{"formula": "monoclinic IrPt3Sn4", "sg": "P2/m", "xc": "r2SCAN", "Fermi-level density of states [per eV per atom]": 0.39}
{"formula": "orthorhombic CrAu8In2", "sg": "Immm", "xc": "r2SCAN", "Fermi-level density of states [per eV per atom]": 0.33}